First-principles data

We ran GGA-PBEsol on a neutral Sb vacancy in InB4PSb4 (I-4) (30-atom cell, from the pure elements) and found that its E_form is 1.4 eV. When a neutral B-site vacancy (VB) in hexagonal Sc₂HfB₆ (P6/mmm) (27 atoms per supercell, pure elements as reference) is calculated with WC (remark: doubtful: it includes the strain energy of another functional's geometry), the E_form is 4.0 eV. We ran r²SCAN on neutral H in an interstitial position (Hᵢ) in tetragonal BaZn₂Ga₆ (P4/mmm) (36 atoms per supercell, pure elements as reference) and found that its E_form is 0.5 eV. We ran r²SCAN on neutral Ta on the Al site (TaAl) in tetragonal TaPd₆Al (P4/mmm) (32 atoms per supercell, pure elements as reference) and found that its E_form is 1.8 eV. When neutral O in an interstitial position (Oᵢ) in rhombohedral Cu₃TaS₃Te (R3m) (32 atoms per supercell, pure elements as reference) is calculated with HSE, the E_form is -0.6 eV. When a neutral Ga-on-Ti antisite (site 2 of 3) in Ti5VGa6 (Immm) (36-atom cell, from the pure elements) is calculated with r²SCAN, the E_form is 1.0 eV. We ran HSE on a neutral Li-site vacancy (VLi) in orthorhombic LiCNS (Pnma) (32 atoms per supercell, pure elements as reference) (remark: doubtful: it includes the strain energy of another functional's geometry) and found that its E_form is 4.0 eV. When a neutral O-site vacancy (VO) (site 1 of 4) in monoclinic SnGeSi₂O₈ (P2) (24 atoms per supercell, pure elements as reference) is calculated with PBEsol+D3 (remark: doubtful: it includes the strain energy of another functional's geometry), the E_form is 4.6 eV. We ran MACE-MPA-0 (machine-learned potential) on a neutral Cu interstitial in Ti4Pt4GeSi3 (I-42m) (24-atom cell, from the pure elements) and found that its E_form is 0.9 eV. When a neutral N-site vacancy (VN) (site 1 of 3) in triclinic BaFeN₃ (P-1) (30 atoms per supercell, pure elements as reference) is calculated with optB88-vdW (remark: doubtful: it includes the strain energy of another functional's geometry), the E_form is 1.4 eV. When a neutral Sb-site vacancy (VSb) in orthorhombic ordered LaAs₀.₈Sb₀.₂ (Immm) (50 atoms per supercell, pure elements as reference) is calculated with GGA-PBEsol, the E_form is 2.2 eV. When neutral Cu on the Pd site (CuPd) in rhombohedral Sc₄PdCu₂Ga (R-3m) (32 atoms per supercell, pure elements as reference) is calculated with PET-OMAD-S (machine-learned potential), the E_form is 1.3 eV.